{"compound": "intermediate 1 in the scission of the Ti-O bond of TiO2 (cluster model Ti(OH)3-OTi(OH)3) by H3PO4 in an aqueous medium", "system": "1 further explicit water, etchant at 1 mol/L, a path on which the metal first binds the new group; at this point: with the bond whole and a new group other than water on the metal", "method": "ωB97M-V/SMD//B3LYP-D4", "Wiberg bond index of the Ti–O bond to the leaving group": 0.79, "charge of the central Ti in Knizia's intrinsic atomic orbital scheme [e]": 1.47, "charge of the departing O atom in the intrinsic atomic orbital basis [e]": -0.73}